Simulation summary

Calculations on CsRbCu₄V₂S₈ [No. 6] with LDA (remark: doubtful: it includes the strain energy of another functional's geometry) yield a mixing energy relative to RbCu₂VS₄ and CsCu₂VS₄ in the Ama2 structure of 1.122 meV atom⁻¹.